We ran PET-OMat-S (machine-learned potential) on Co2CsP2 in #139 and found that its volume is 20.2 Å³ per atom.